Simulation summary

formula  space group  functional  calculated VBM–CBM gap [eV]
Mg4Au4Al3Ga  #215  DFT-HSE06  0.00
CaPdSiN  #129  HISS+SOC  0.00
YSc3In2N6  #10  vdW-DF3-opt2  0.83
Sc3In3AlN7  #160  GW (G0W0 from r2SCAN)  2.17